Task: estimate the PBEsol result for a film, in (100) orientation, of La2PdRh2 (slab thickness of about 9 Å, indexed in the ordered cell, La atoms nearest the surface replaced with Pr).
Answer: ⟨dNN⟩ 2.686 angstrom, out-of-plane distance between the outermost atoms 7.206 angstrom and nearest-neighbour separation between a substitutional atom and the host film 2.683 angstrom

Q: What does HSE06+D3 give for a free-standing 2D crystal of Bi2MgTe4 (space group R-3m) (2L)?
A: The ⟨dNN⟩ is 3.000 angstrom, the out-of-plane distance between the outermost atoms is 24.70 angstrom and the average interlayer spacing is 13.89 angstrom.

Q: What does r2SCAN give for the (110) Pd4Sc5Zn surface (space group P4/mmm) (9.2 Å thick film)?
A: The ⟨dNN⟩ is 2.750 angstrom, the geometric slab thickness excluding atomic radii is 7.145 angstrom and the closest atom–atom distance is 2.671 angstrom.

Q: What does PBEsol give for the (110) surface of SmRh (space group Pm-3m) (7.2 Å film)?
A: The ⟨dNN⟩ is 2.858 angstrom, the geometric slab thickness excluding atomic radii is 5.045 angstrom and the closest atom–atom distance is 2.741 angstrom.